Simulation summary

formula & case & theory & remark & result \\
\hline
Si(100)-(2×1), with one Br on each dimer atom & etch step (*Si)2SiBr2 + Br2(g) → (*Si)SiBr3 + *SiBr (Br2 breaking the Si-Si back bond; once the site has reacted with 1 Br2), 1.18 nm² cell & RPBE//r²SCAN+rVV10 & r2SCAN+rVV10 missed its lab check on barriers; a higher saddle may lie on the way; a ligand bridges two atoms, which the equation doesn't show; a lower path may exist; includes the strain of a crowded layer; one ligand starts as a bridge to another atom; other bonds change too; the saddle covers only a later part of the step; the saddle covers only part of the step & E$_{b}$,rev 1.95 eV \\
HfO$_{2}$/SiO$_{2}$ dielectric stack on the (001) surface of Si$_{0.75}$Ge$_{0.25}$ constrained in plane to the Si lattice constant & Si atom (bonded to 1 H at 1.49 Å, 2 Si at 2.35 to 2.36 Å and 1 Ge at 2.40 Å; bonded to the added H; 1.5 Å into the Si0.75Ge0.25 from the Si0.75Ge0.25/SiO2 interface at the channel's upper face) at a Si vacancy with added H (charge 0; spin moment 1 μB; 2.7 Å into the Si0.75Ge0.25 from the Si0.75Ge0.25/SiO2 interface at the channel's upper face) in a stack & r²SCAN ΔSCF on HSE06 geometries & atoms' shifts narrowly missed their lab check; one small model of the interface; the alloy is an ordered stand-in; the mean of any spin-split line; the frozen core made Si's shifts 12% too large in test molecules & Si 2p CLS vs. the mean BE in the defect-free Si$_{0.75}$Ge$_{0.25}$ interior -0.12 eV \\
additional F adatom on Ru(0001) already carrying 11.8 F atoms/nm² & slab cell with a surface area of 1.02 nm² & RPBE//rev-vdW-DF2 & the same calculation in rev-vdW-DF2 missed its lab check on clean surfaces & adsorption energy ΔE$_{ads}$ (exothermic negative) -2.78 eV; E$_{ads}$ − E$_{ads}$(clean surface), positive if weaker 0.96 eV \\
diffusion of the pair of substitutional Co and a vacancy on Ni sites along the (110) twin boundary in MnP-type NiSi & - & RPBE & not checked against measurements & migration energy along [001] 2.10 eV; migration energy along [1$\bar{1}$0] 2.10 eV; lowest activation energy for migration along the boundary minus that in the bulk -0.35 eV; migration barrier in the easiest direction minus the bulk's, plus the segregation energy -0.76 eV \\
a-In-Ga-O (cation ratio In:Ga = 1:1) & In atom (bonded to 5 O; 3.03 Å from the defect) at interstitial H (charge -1; as H on metal; nearest metals Ga at 1.8 Å, In at 2.1 Å, In at 2.3 Å, In at 3.0 Å and Ga at 3.3 Å) & r2SCAN & such values missed their lab check, which had only other elements; a learned potential made the glass; usually not the lowest form at this charge & QCC C_Q for In-115 291 MHz; quadrupole asymmetry parameter η 0.61 \\
6-layer WS$_{2}$ with the layer registry AbA/BcB/CaC/BcB/AbA/BcB & site letters run upward through the stack, cations lowercase and anions uppercase & HSE06 on r²SCAN+rVV10 geometries & not checked against measurements & E$_{VBM}$(Γ) − E$_{vac}$ (top side) -5.493 eV; share of the VBM partial charge density in layer 1 from the bottom 3 %; share of the VBM partial charge density in layer 2 from the bottom 20 %; share of the VBM partial charge density in layer 3 from the bottom 38 %; share of the VBM partial charge density in layer 4 from the bottom 27 %; share of the VBM partial charge density in layer 5 from the bottom 10 % \\
Si$_{3}$N$_{4}$ (amorphous, surface NH$_{2}$: 4.3 nm⁻², surface NH: 4.3 nm⁻²) & band of the rock of CH3 bonded to N (mixed with the antisymmetric deformation of CH3 bonded to N; the highest in wavenumber of 4 such; 2 modes per cell) at the reacting site after the step N-H* + Hf(NMe2)4 → N-Hf(NMe2)3* + HNMe2, 1.2 nm² per periodic cell & PBEsol & not checked against measurements; one small patch, and a learned potential made the glass; the product may have lower forms; rough, from few k-points & IR intensity per cell summed over both in-plane directions 55 km/mol \\
clean Pd(111) & ordered monolayer of the phosphonic acid C8H19O3P (R-PO(OH)2 → RPO3H* + ½ H2, R = octyl), coverage 5.09 molecules nm⁻², 1 per surface cell & BEEF-vdW on rev-vdW-DF2 geometries & this kind of calculation missed its lab check; r2SCAN+rVV10's magnetism here may be an artefact; such changes were mostly too negative & work function shift ΔΦ on coating -1.41 eV \\